Computed values

We ran MS-B86bl on a neutral Ag vacancy in Au4Ag4Sn in I4/mmm (27-atom cell, from the pure elements) (remark: doubtful: it includes the strain energy of another functional's geometry) and found that its E_f is 0.73 eV.
When a neutral Se-on-Ag antisite (site 1 of 2) in MgAg2TeSe4 in Imma (32-atom cell, from the pure elements) is calculated with HSE (remark: doubtful: it includes the strain energy of another functional's geometry), the E_f is 0.74 eV.